Q: What does optB88-vdW//rev-vdW-DF2 give for the reaction Ti(CH3CH(CH3)O)2(NH)* → Ti(CH3CH(CH3)OH)(CH3CH(CH3)O)N* on N/Ti-terminated TiN(100) (remark: this method puts whole depositions too far uphill)?
A: The ΔEr (each adsorbed species calculated separately) is 1.64 eV.

Task: estimate the rev-vdW-DF2 result for Ru(CH3NC(CH3)NCH2)* on Ru(10-11).
Answer: q_Bader(ads) -0.38 e, adsorbate-induced work function change, one adsorbate per 0.93 nm² -1.53 eV and highest harmonic vibrational frequency of the adsorbate 3047 cm^-1

Q: What does r2SCAN+rVV10 give for polar orthorhombic (Pca2_1) Hf0.5Zr0.5O2, Sc on 6.25% of cation sites, compensating O vacancies on 1.56% of O sites, uncompensated O vacancies on 3.12% of O sites (no applied stress, one SQS realization with cell contents Hf15Zr15Sc2O61)?
A: The volume per cation site is 33.38 Å³ and the average anion off-centring along the polar direction, relative to the fluorite sites is 0.277 angstrom.

Q: What does r2SCAN+rVV10 give for N substituting for Se in an isolated 2H-WSe2 monolayer biaxially stretched by 4% (remark: not checked against measurements)?
A: The E_form (neutral, N2(g) and Se(s) reservoirs) is 1.53 eV.